r²SCAN+U gives RbV(SO₄)₂ (space group P3̄, trigonal) a Rb 4p PDOS per atom integrated over occupied states of 6.0, a Rb 4p-band center vs. VBM (occupied states) of -9.27 eV, a V 3d PDOS per atom integrated over occupied states of 3.1, a V 3d-band center vs. VBM (occupied states) of -2.21 eV, a S 3p PDOS per atom integrated over occupied states of 1.2 and a S 3p-band center vs. VBM (occupied states) of -7.49 eV.
r²SCAN+rVV10 gives Zn₃In₂F₈ (space group C2/m, monoclinic) a Zn 3d PDOS per atom integrated over occupied states of 10, a Zn 3d-band center vs. VBM (occupied states) of -5.19 eV, an In 5s PDOS per atom integrated over occupied states of 1.8, an In 5s-band center vs. VBM (occupied states) of -1.48 eV, an In 5p PDOS per atom integrated over occupied states of 0.5 and an In 5p-band center vs. VBM (occupied states) of -3.22 eV.
r²SCAN gives CaGeSiO5 (space group C2/c) an O 2p PDOS per atom integrated over occupied states of 5.1 and an O 2p-band center vs. VBM (occupied states) of -2.63 eV.
r²SCAN gives LaAu₂Zn (space group Pnma, orthorhombic) a La 5d PDOS per atom integrated over occupied states of 2.4, a centre of gravity of the occupied La 5d states with respect to the Fermi energy of -2.72 eV, a La 4f PDOS per atom integrated over occupied states of 0.2, a centre of gravity of the occupied La 4f states with respect to the Fermi energy of -2.32 eV, an Au 5d PDOS per atom integrated over occupied states of 9.6 and a centre of gravity of the occupied Au 5d states with respect to the Fermi energy of -4.87 eV.
r²SCAN predicts that Hf₆Ga₂Al (space group P6̄2m, hexagonal) has a Hf 5d PDOS per atom integrated over occupied states of 3.0, a centre of gravity of the occupied Hf 5d states with respect to the Fermi energy of -1.44 eV, a Ga 4s PDOS per atom integrated over occupied states of 1.1, a centre of gravity of the occupied Ga 4s states with respect to the Fermi energy of -6.59 eV, a Ga 4p PDOS per atom integrated over occupied states of 2.5 and a centre of gravity of the occupied Ga 4p states with respect to the Fermi energy of -2.17 eV.
r²SCAN gives AcMgOsO₆ (space group P312, trigonal) an Ac 6d PDOS per atom integrated over occupied states of 1.0, an Ac 6d-band center vs. VBM (occupied states) of -4.30 eV, an Ac 5f PDOS per atom integrated over occupied states of 0.4, an Ac 5f-band center vs. VBM (occupied states) of -3.67 eV, an Os 5d PDOS per atom integrated over occupied states of 4.8 and an Os 5d-band center vs. VBM (occupied states) of -6.51 eV.
r²SCAN+U+rVV10 predicts that CsCu₂PtCl₈ (space group R3̄, rhombohedral) has a Cl 3p PDOS per atom integrated over occupied states of 5.4 and a centre of gravity of the occupied Cl 3p states with respect to the Fermi energy of -2.91 eV.
r²SCAN predicts that ordered Hf₀.₅Ti₁.₅N (space group Amm2, orthorhombic) has a Hf 5d PDOS per atom integrated over occupied states of 2.8, a centre of gravity of the occupied Hf 5d states with respect to the Fermi energy of -2.43 eV, a Ti 3d PDOS per atom integrated over occupied states of 2.7, a centre of gravity of the occupied Ti 3d states with respect to the Fermi energy of -2.05 eV, a N 2p PDOS per atom integrated over occupied states of 4.1 and a centre of gravity of the occupied N 2p states with respect to the Fermi energy of -5.33 eV.
r²SCAN gives Cs₂KIrF₆ (space group Fm3̄m, cubic) a Cs 5p PDOS per atom integrated over occupied states of 5.9, a Cs 5p-band center vs. VBM (occupied states) of -7.98 eV, a K 3p PDOS per atom integrated over occupied states of 6.0, a K 3p-band center vs. VBM (occupied states) of -12.91 eV, an Ir 5d PDOS per atom integrated over occupied states of 7.0 and an Ir 5d-band center vs. VBM (occupied states) of -1.75 eV.
r²SCAN predicts that Ni₃PtZn₄ (space group Pmmm, orthorhombic) has a Ni 3d PDOS per atom integrated over occupied states of 9.1, a centre of gravity of the occupied Ni 3d states with respect to the Fermi energy of -1.61 eV, a Pt 5d PDOS per atom integrated over occupied states of 9.3, a centre of gravity of the occupied Pt 5d states with respect to the Fermi energy of -3.68 eV, a Zn 3d PDOS per atom integrated over occupied states of 10 and a centre of gravity of the occupied Zn 3d states with respect to the Fermi energy of -7.42 eV.
r²SCAN+rVV10 predicts that CrSnSe₃ (space group R3̄, rhombohedral) has a Cr 3d PDOS per atom integrated over occupied states of 4.7, a Cr 3d-band center vs. VBM (occupied states) of -2.26 eV, a Sn 5s PDOS per atom integrated over occupied states of 1.3, a Sn 5s-band center vs. VBM (occupied states) of -7.79 eV, a Sn 5p PDOS per atom integrated over occupied states of 2.2 and a Se 4p PDOS per atom integrated over occupied states of 4.5.
r²SCAN gives Hf₂ZrNi₃PdAs₄ (space group Pm, monoclinic) a Hf 5d PDOS per atom integrated over occupied states of 3.1, a centre of gravity of the occupied Hf 5d states with respect to the Fermi energy of -3.38 eV, a Zr 4d PDOS per atom integrated over occupied states of 3.2, a centre of gravity of the occupied Zr 4d states with respect to the Fermi energy of -3.08 eV, a Ni 3d PDOS per atom integrated over occupied states of 8.9 and a centre of gravity of the occupied Ni 3d states with respect to the Fermi energy of -2.28 eV.
r²SCAN predicts that La₃Ni₈Au (space group R3m, rhombohedral) has an Au 5d PDOS per atom integrated over occupied states of 9.6 and a centre of gravity of the occupied Au 5d states with respect to the Fermi energy of -4.75 eV.
r²SCAN gives MgPdTe (space group F-43m) a Pd 4d PDOS per atom integrated over occupied states of 9.5, a centre of gravity of the occupied Pd 4d states with respect to the Fermi energy of -3.87 eV, a Te 5s PDOS per atom integrated over occupied states of 1.8, a centre of gravity of the occupied Te 5s states with respect to the Fermi energy of -12.90 eV, a Te 5p PDOS per atom integrated over occupied states of 4.8 and a centre of gravity of the occupied Te 5p states with respect to the Fermi energy of -4.56 eV.
r²SCAN gives Ta₁₄Al (space group P4₂/mnm, tetragonal) a Ta 5d PDOS per atom integrated over occupied states of 4.0, a centre of gravity of the occupied Ta 5d states with respect to the Fermi energy of -1.84 eV, an Al 3p PDOS per atom integrated over occupied states of 2.4 and a centre of gravity of the occupied Al 3p states with respect to the Fermi energy of -2.88 eV.
r²SCAN predicts that La₂UO₆ (space group Immm, orthorhombic) has a U 5f PDOS per atom integrated over occupied states of 2.4, a U 5f-band center vs. VBM (occupied states) of -1.61 eV, an O 2p PDOS per atom integrated over occupied states of 4.6 and an O 2p-band center vs. VBM (occupied states) of -1.80 eV.
r²SCAN gives Mg₃Ni₂Rh (space group P3̄m1, trigonal) a Ni 3d PDOS per atom integrated over occupied states of 9.1, a centre of gravity of the occupied Ni 3d states with respect to the Fermi energy of -1.44 eV, a Rh 4d PDOS per atom integrated over occupied states of 9.0 and a centre of gravity of the occupied Rh 4d states with respect to the Fermi energy of -2.12 eV.
r²SCAN predicts that Y₃Zn₇Ga₄ (space group C2/m, monoclinic) has an Y 4d PDOS per atom integrated over occupied states of 2.5, a centre of gravity of the occupied Y 4d states with respect to the Fermi energy of -2.45 eV, a Zn 3d PDOS per atom integrated over occupied states of 9.9, a centre of gravity of the occupied Zn 3d states with respect to the Fermi energy of -7.70 eV, a Ga 4s PDOS per atom integrated over occupied states of 1.4 and a centre of gravity of the occupied Ga 4s states with respect to the Fermi energy of -6.86 eV.
r²SCAN gives RbBi₃O₄Cl₂ (space group Amm2, orthorhombic) an O 2p PDOS per atom integrated over occupied states of 5.0, an O 2p-band center vs. VBM (occupied states) of -2.03 eV, a Cl 3p PDOS per atom integrated over occupied states of 5.7 and a Cl 3p-band center vs. VBM (occupied states) of -1.30 eV.
r²SCAN predicts that Rb₃HgZn₂F₉ (space group P3̄m1, trigonal) has a F 2p PDOS per atom integrated over occupied states of 5.8 and a F 2p-band center vs. VBM (occupied states) of -2.62 eV.
r²SCAN gives NiSnAs (space group Pmn21) a Ni 3d PDOS per atom integrated over occupied states of 8.8, a centre of gravity of the occupied Ni 3d states with respect to the Fermi energy of -2.37 eV, a Sn 5s PDOS per atom integrated over occupied states of 1.6, a centre of gravity of the occupied Sn 5s states with respect to the Fermi energy of -6.99 eV, a Sn 5p PDOS per atom integrated over occupied states of 2.4 and a centre of gravity of the occupied Sn 5p states with respect to the Fermi energy of -3.34 eV.
r²SCAN gives Y₄Pt (space group I4/m, tetragonal) an Y 4d PDOS per atom integrated over occupied states of 2.0, a centre of gravity of the occupied Y 4d states with respect to the Fermi energy of -1.49 eV, a Pt 5d PDOS per atom integrated over occupied states of 9.0 and a centre of gravity of the occupied Pt 5d states with respect to the Fermi energy of -3.72 eV.
r²SCAN predicts that Ca₅Cu₃ (space group P4/mmm, tetragonal) has a Cu 3d PDOS per atom integrated over occupied states of 9.9 and a centre of gravity of the occupied Cu 3d states with respect to the Fermi energy of -2.84 eV.
r²SCAN+rVV10 predicts that C₁₄H₁₃BrHgI₂N₄ (space group P1̄, triclinic) has a H 1s PDOS per atom integrated over occupied states of 0.7, a H 1s-band center vs. VBM (occupied states) of -6.11 eV, an I 5p PDOS per atom integrated over occupied states of 5.6, an I 5p-band center vs. VBM (occupied states) of -0.66 eV, a Br 4p PDOS per atom integrated over occupied states of 5.0 and a Br 4p-band center vs. VBM (occupied states) of -2.28 eV.
r²SCAN+rVV10 predicts that FeTaTe₅ (space group Cmcm, orthorhombic) has a Fe 3d PDOS per atom integrated over occupied states of 6.8, a centre of gravity of the occupied Fe 3d states with respect to the Fermi energy of -2.50 eV, a Ta 5d PDOS per atom integrated over occupied states of 4.1, a centre of gravity of the occupied Ta 5d states with respect to the Fermi energy of -2.77 eV, a Te 5s PDOS per atom integrated over occupied states of 1.9 and a centre of gravity of the occupied Te 5s states with respect to the Fermi energy of -11.39 eV.
r²SCAN gives Ba₅Dy₈Zn₄O₂₁ (space group I4/m, tetragonal) an O 2p PDOS per atom integrated over occupied states of 5.1 and an O 2p-band center vs. VBM (occupied states) of -1.90 eV.
r²SCAN+rVV10 gives RaSe₂ (space group C2/c, monoclinic) a Se 4p PDOS per atom integrated over occupied states of 4.8 and a Se 4p-band center vs. VBM (occupied states) of -1.93 eV.
r²SCAN predicts that Cs2Tl3F5 (space group C2/m) has a Cs 5p PDOS per atom integrated over occupied states of 5.9, a Cs 5p-band center vs. VBM (occupied states) of -6.77 eV, a Tl 6s PDOS per atom integrated over occupied states of 1.8, a Tl 6s-band center vs. VBM (occupied states) of -2.97 eV, a Tl 6p PDOS per atom integrated over occupied states of 0.6 and a Tl 6p-band center vs. VBM (occupied states) of -3.23 eV.
r²SCAN+rVV10 gives Rb₈Au₃OBr₃ (space group R3̄m, rhombohedral) a Rb 4p PDOS per atom integrated over occupied states of 6.0, a Rb 4p-band center vs. VBM (occupied states) of -11.09 eV, an Au 5d PDOS per atom integrated over occupied states of 10, an Au 5d-band center vs. VBM (occupied states) of -2.56 eV, an O 2p PDOS per atom integrated over occupied states of 5.4 and an O 2p-band center vs. VBM (occupied states) of -0.02 eV.
r²SCAN gives Y2TiGe2 (space group P4/mbm) an Y 4d PDOS per atom integrated over occupied states of 2.1, a centre of gravity of the occupied Y 4d states with respect to the Fermi energy of -1.99 eV, a Ti 3d PDOS per atom integrated over occupied states of 2.8, a centre of gravity of the occupied Ti 3d states with respect to the Fermi energy of -0.88 eV, a Ge 4s PDOS per atom integrated over occupied states of 1.3 and a centre of gravity of the occupied Ge 4s states with respect to the Fermi energy of -8.61 eV.
r²SCAN predicts that Mn₃Ru₄Al (space group Pmmm, orthorhombic) has a Mn 3d PDOS per atom integrated over occupied states of 5.5, a centre of gravity of the occupied Mn 3d states with respect to the Fermi energy of -2.88 eV, a Ru 4d PDOS per atom integrated over occupied states of 7.5, a centre of gravity of the occupied Ru 4d states with respect to the Fermi energy of -2.59 eV, an Al 3p PDOS per atom integrated over occupied states of 2.2 and a centre of gravity of the occupied Al 3p states with respect to the Fermi energy of -3.59 eV.
r²SCAN+rVV10 gives Ba₂GaBiO (space group P2₁/m, monoclinic) a Ba 5p PDOS per atom integrated over occupied states of 5.9, a Ba 5p-band center vs. VBM (occupied states) of -13.74 eV, a Ga 4s PDOS per atom integrated over occupied states of 1.4, a Ga 4s-band center vs. VBM (occupied states) of -5.27 eV, a Ga 4p PDOS per atom integrated over occupied states of 1.8 and a Ga 4p-band center vs. VBM (occupied states) of -2.46 eV.